DFT results

| Formula | Symmetry | System | Theory | Result |
|---|---|---|---|---|
| C7H7ClO4 | P-1 | +4.5% biaxial strain in the (010) plane, other dimensions held | HSE06+D3 | mean distance to the nearest neighbour 1.146 Å; shortest distance from Cl to its first shell of neighbours 1.722 Å; longest distance from Cl to its first shell of neighbours 1.722 Å |
| Ti3Cu2In3 | P-62m | -0.8% biaxial strain in the (0001) plane | DFT-PBEsol | lattice constant a 7.076 Å; lattice constant c 3.088 Å; density 7.628 g/cm³; mean distance to the nearest neighbour 2.676 Å; shortest distance from Ti to its first shell of neighbours 2.639 Å; longest distance from Ti to its first shell of neighbours 3.088 Å |